compound, space group, method, average volume per atom [Å^3/atom]
Cu1 Ni3 Ru4, P2/m, r2SCAN, 12.3